NbPdSi (Pnma), under biaxial strain of +2.4% in the (010) plane by HSEsol+SOC → density of states within about 0.4 eV of the Fermi level 0.428 states/eV per atom